Calculated properties

Task: estimate the DFT (PBE) result for TiTaRu2 in P4/mmm, no. 123 (at a pressure of 4 GPa).
Answer: mean atomic volume 15.0 Å^3/atom

Q: What does PET-MAD-S 1.6 (machine-learned potential) give for NbMo4 in Fmmm, no. 69?
A: The mean atomic volume is 16.2 Å^3/atom.